Formula; System; Theory; Remark; Result
bare TiN(100); "C atom (in C6H18N3Zr; bonded to 3 H and N; one of 6 alike) of the adsorbed product of the step Zr(NMe2)4 → Zr(NMe2)3* + NMe2*, coverage 0.86 per nm²"; RPBE ΔSCF on r2SCAN+rVV10 geometries; "not checked against measurements; the program warned about the relaxation's electronic state; the product may have lower forms; the hole is probably overscreened in this small cell"; core-level C 1s binding-energy shift (relative to C bonded to 3 H and N in gaseous Zr(NMe2)4, a mean over 8 such atoms, after adding the adsorbate-free surface's work function) -1.71 eV
clean Cu2O(111); "C atom (in C2H5Zn; bonded to 2 H, C and Zn) of reacted ZnEt2 (split into C2H5Zn (on Cu and O) and C2H5O (with O from the slab, with no bond to the surface)), areal coverage of 0.81 per square nanometer"; PBEsol ΔSCF on r2SCAN+rVV10 geometries; "not checked against measurements; another termination may be more stable; the surface is metastable, as it has a lower form; includes a rearrangement of the slab; other products may be lower"; C 1s CLS relative to C bonded to 2 H, C and Zn in gas-phase DEZ -0.26 eV
SiO2 (nitrided) on SiC (4H polytype, polar planes); "C atom (bonded to 4 Si at 1.81 to 1.87 Å; 2.8 Å from the defect's centre; 1.5 Å into the 4H-SiC from the interface at the Si face (0001) of 4H-SiC) at interstitial H (charge -1; 0.7 Å into the amorphous SiO2 from the interface at the Si face (0001) of 4H-SiC) in a stack"; PBEsol ΔSCF on HSE06 geometries; "atoms' shifts narrowly missed their lab check; one small model of the interface"; "C 1s core-level shift relative to the same atom in the defect-free structure 0.32 eV; C 1s core-level shift in the initial-state approximation, with respect to the same atom in the absence of the defect 0.35 eV; final-state (screening) contribution to the C 1s binding energy shift relative to the same atom in the defect-free structure -0.03 eV"
clean c-TaN(100) with a distorted structure; "C atom (in C6H18N3Sn; bonded to 3 H and N; one of 6 alike) of reacted Sn(NMe2)4 (split into C6H18N3Sn (on Ta) and C2H6N (on Ta)), areal coverage of 0.65 per square nanometer"; RPBE ΔSCF on r2SCAN+rVV10 geometries; "not checked against measurements; the thin slab distorts; the surface is metastable, as it has a lower form; the slab is probably too thin, so it may be 0.4 eV off; other products may be lower"; work-function-corrected C 1s binding energy shift (adsorbate-free surface Φ added) from C bonded to 3 H and N in tetrakis(dimethylamido)tin(IV) vapour -1.54 eV
NH2-terminated AlN(0001) with NH3 replacing NH2 on one in four of the top Al atoms; "C atom (in C5HF6O2, which has no bond to the surface; bonded to 3 F and C; one of 2 alike) of reacted hexafluoroacetylacetone (enol) (split into C5HF6O2 (with no bond to the surface) and H (on N)), areal coverage of 1.00 per square nanometer"; r2SCAN ΔSCF on r2SCAN+rVV10 geometries; "not checked against measurements; the slab has an unscreened polarization field; other products may be lower"; "core-level C 1s binding-energy shift relative to C bonded to 3 F and C in gaseous Hhfac, a mean over 2 such atoms -3.07 eV; initial-state part of the C 1s shift (relative to C bonded to 3 F and C in gaseous Hhfac, a mean over 2 such atoms) -2.04 eV; final-state (screening) part of the C 1s shift (relative to C bonded to 3 F and C in gaseous Hhfac, a mean over 2 such atoms) -1.03 eV"
hydroxylated monoclinic HfO2(001), with 7.6 bridging OH per nm²; "C atom (in C11H24N3Zr; bonded to H, 2 C and Zr) of reacted ZrCp(NMe2)3 (turned into C11H24N3Zr (with H from the slab, on Hf and O)), coverage 0.95 per nm²"; r2SCAN ΔSCF on r2SCAN+rVV10 geometries; "not checked against measurements; other products may be lower"; "ΔBE(C 1s) vs. gas-phase ZrCp(NMe2)3 C bonded to H, 2 C and Zr -1.29 eV; initial-state part of the C 1s shift (relative to C bonded to H, 2 C and Zr in gaseous ZrCp(NMe2)3) -0.12 eV; final-state (screening) part of the C 1s shift (relative to C bonded to H, 2 C and Zr in gaseous ZrCp(NMe2)3) -1.17 eV"
pristine β-Si3N4(10-10); "C atom (in C2H5Zn; bonded to 2 H, C and Zn) of reacted ZnEt2 (split into C2H5Zn (on N) and C2H5 (on Si)), areal coverage of 0.76 per square nanometer"; HSE06 ΔSCF on r2SCAN+rVV10 geometries; "not checked against measurements; other products may be lower"; C 1s CLS relative to C bonded to 2 H, C and Zn in gas-phase DEZ -0.48 eV
diamond (C); S_{C}–V_{C}, charge -2, atom: C with 3 C at 1.51 to 1.52 Å and 1 S at 2.00 Å, 2.0 Å from the defect; r2SCAN ΔSCF; "such values missed their lab check; one k-point can split like atoms by about 0.3 eV"; "ΔBE(C 1s) vs. defect-free bulk -3.42 eV; initial-state C 1s binding-energy shift with respect to the pristine crystal -2.90 eV; ΔEB(C 1s) due to final-state effects (vs. the pristine host) -0.52 eV"
clean (111) surface of iridium; "C atom (bonded to O and Co, and to Ir of the surface; one of 4 alike) of intact adsorbed dicobalt hexacarbonyl tert-butylacetylene, areal coverage of 0.63 per square nanometer"; RPBE ΔSCF on r2SCAN+rVV10 geometries; "not checked against measurements; partly dissociated, with a bond stretched by over 18%; at best metastable, as a reacted form is lower"; core-level C 1s binding-energy shift (relative to C bonded to O and Co in gaseous CCTBA, a mean over 6 such atoms, after adding the adsorbate-free surface's work function) -1.99 eV
bare Ge(100) in the p(2×2) buckled-dimer reconstruction; "C atom (in C2H6N; bonded to 3 H and N; one of 2 alike) of the adsorbed product of the step Sn(NMe2)4 → Sn(NMe2)3* + NMe2*, areal coverage of 0.78 per square nanometer"; r2SCAN ΔSCF on r2SCAN+rVV10 geometries; "not checked against measurements; the product may have lower forms"; "C 1s CLS w.r.t. C coordinated to 3 H and 1 N in a free Sn(NMe2)4 molecule -0.87 eV; initial-state contribution to the C 1s core-level shift relative to C bonded to 3 H and N in gas-phase Sn(NMe2)4 0.85 eV; core-hole screening contribution to the carbon 1s shift relative to C bonded to 3 H and N in gaseous Sn(NMe2)4 -1.72 eV"
α-cristobalite SiO2(101) surface with 4.9 single silanol groups per nm²; "C atom (in a molecule with no bond to the surface; bonded to 2 H and 2 C; one of 2 alike) of intact adsorbed BuOH, areal coverage of 0.61 per square nanometer"; HSE06 ΔSCF on r2SCAN+rVV10 geometries; not checked against measurements; core-level C 1s binding-energy shift (relative to C bonded to 2 H and 2 C in gaseous BuOH, a mean over 2 such atoms) -0.17 eV
clean (110) surface of tungsten; "C atom (bonded to H and 2 C, and to 2 W of the surface; C-C 1.45 to 1.47 Å, C-surface W 2.37 to 2.52 Å) of intact adsorbed benzotriazole, areal coverage of 0.88 per square nanometer"; RPBE ΔSCF on r2SCAN+rVV10 geometries; not checked against measurements; core-level C 1s binding-energy shift (relative to C bonded to H and 2 C in gaseous benzotriazole, 1.38 and 1.40 Å from its heavy neighbours, after adding the adsorbate-free surface's work function) -0.84 eV
hydroxylated (0001) surface of α-Al2O3 with a bridging OH density of 15.3 nm⁻²; "C atom (in a molecule with no bond to the surface; bonded to 2 H, N and C; one of 8 alike) of intact adsorbed Hf(NEt2)4, areal coverage of 0.73 per square nanometer"; HSE06 ΔSCF on r2SCAN+rVV10 geometries; not checked against measurements; core-level C 1s binding-energy shift (relative to C bonded to 2 H, N and C in gaseous Hf(NEt2)4, a mean over 8 such atoms) -0.74 eV
bare Mo(110); "C atom (in C11H10Co2O5; bonded to O and Co, and to 3 Mo of the surface; one of 4 alike) of the adsorbed product of the step CCTBA → CO* + C11H10Co2O5* (CCTBA dissociates at its Co-C bond), coverage 0.89 per nm²"; RPBE ΔSCF on r2SCAN+rVV10 geometries; "not checked against measurements; the product may have lower forms"; core-level C 1s binding-energy shift (relative to C bonded to O and Co in gaseous CCTBA, a mean over 6 such atoms, after adding the adsorbate-free surface's work function) -3.76 eV
fluorinated rutile TiO2(110) surface (5.2 terminal F/nm², 5.2 bridging F/nm²); C atom (bonded to 3 H and O) of intact adsorbed MeOH, areal coverage of 0.87 per square nanometer; HSE06 ΔSCF on r2SCAN+rVV10 geometries; "not checked against measurements; one of several forms of this termination; the surface is metastable, as it has a lower form"; C 1s binding energy shift relative to C bonded to 3 H and O in gas-phase methanol 0.50 eV
(-111)-oriented monoclinic ZrO2 after surface hydroxylation (4.5 × 10¹⁴ OH/cm² in bridging sites); "C atom (bonded to 2 H, N and C; one of 4 alike) of intact adsorbed SiH2(NEt2)2, areal coverage of 0.75 per square nanometer"; PBEsol ΔSCF on r2SCAN+rVV10 geometries; "not checked against measurements; a bond of the surface opens"; C 1s XPS binding-energy shift from gaseous BDEAS C bonded to 2 H, N and C -1.23 eV